Task: estimate the r2SCAN result for monoclinic RuAsS (P21/c) (on the lattice of RuAsSe).
Answer: softest optical mode frequency at q = 0 (negative if unstable) 133.8 cm⁻¹

Task: estimate the SevenNet-0 (machine-learned potential) result for orthorhombic Mo6B3C (Amm2) (-1.5% biaxial strain in the (001) plane, other dimensions held).
Answer: softest optical mode frequency at q = 0 (negative if unstable) 42.33 cm⁻¹

Task: estimate the HSE06 result for hexagonal intermetallic ZrAl2 (P6/mmm) (-3% uniaxial strain along [1-100]).
Answer: softest optical mode frequency at q = 0 (negative if unstable) 138.3 cm⁻¹

Task: estimate the r2SCAN result for rhombohedral cadmium beryllium telluride (Cd4BeTe5) (R3m) (+2% uniaxial strain along [0001]).
Answer: softest optical mode frequency at q = 0 (negative if unstable) 22.33 cm⁻¹

Q: What does r2SCAN give for orthorhombic calcium thorium sulfide (Ca2ThS4) (Cmmm)?
A: The softest optical mode frequency at q = 0 (negative if unstable) is 61.75 cm⁻¹, the mean electronic dielectric constant ε∞ is 4.505 and the zero-frequency electronic refractive index (directional average) is 2.122.

Task: estimate the LDA result for γ-GaSe (+1% uniaxial strain along [1-100]).
Answer: softest optical mode frequency at q = 0 (negative if unstable) 55.49 cm⁻¹

Q: What does PBEsol give for hexagonal rubidium sodium phosphide (Rb2NaP) (P63/mmc) (-1.5% biaxial strain in the (0001) plane)?
A: The softest optical mode frequency at q = 0 (negative if unstable) is 49.18 cm⁻¹.

Q: What does PET-OMat-S (machine-learned potential) give for tetragonal lithium nickel phosphide (LiNi2P2) (I4/mmm) (+4.5% biaxial strain in the (001) plane, other dimensions held)?
A: The softest optical mode frequency at q = 0 (negative if unstable) is 119.8 cm⁻¹.